* SiO2(101) (α-cristobalite, 4.9 single silanols/nm²), reaction Mg-O-H* + ZrCl4 → Mg-O-ZrCl3* + HCl (next cycle's ligand exchange; following O-H* + MgCp2 → O-Mg(C5H5)* + CpH and then O-Mg(C5H5)* + H2O → O-Mg(OH)* + CpH; the grafted Mg is bonded to two O and one OH of the surface), 1.63 nm² cell: r2SCAN+rVV10 (remark: the reference surface relaxed to a lower form; the starting fragment isn't quite the equation's; the surface rearranged as it relaxed) zero-point correction to the reaction energy (from the separated reactants to the separated products) -0.18 eV